First-principles data

CaScZn4 (F-43m) by DFT-LDA → density of states within about 0.4 eV of the Fermi level 0.585 states/eV per atom
hexagonal As2CuNiSr2 (P-6m2, No. 187), neutral Cu on the As site (CuAs) (next to 3 Cu), supercell size: 24 atoms by HSE06 hybrid DFT (remark: doubtful) → density of states within about 0.4 eV of the Fermi level 0.201 states/eV per atom
rhombohedral AuCa4Pd2 (R-3m, No. 166), (0001) surface, 8.1 Å thin film by DFT (PBEsol) → work function 2.61 eV
hexagonal MgMn6P4 (P-6m2, No. 187), neutral Mg on the P site (MgP) (6-fold site), supercell size: 33 atoms by r2SCAN meta-GGA → density of states within about 0.4 eV of the Fermi level 0.479 states/eV per atom, spin polarisation near the Fermi level -8.21 %, net spin moment of the cell 43.83 μB, largest spin moment on one atom 3.003 μB